Computed values

Nb-doped Σ11 (113)[1-10] symmetric tilt grain boundary in fcc Ir (replacing Ir at the most compressed boundary site, coverage of one solute atom per 0.86 nm²) was studied in DFT (r2SCAN) (remark: this method missed its lab check), where its solute segregation energy, referenced to a substitutional site in bulk Ir (negative values favour segregation) equals 0.07 eV.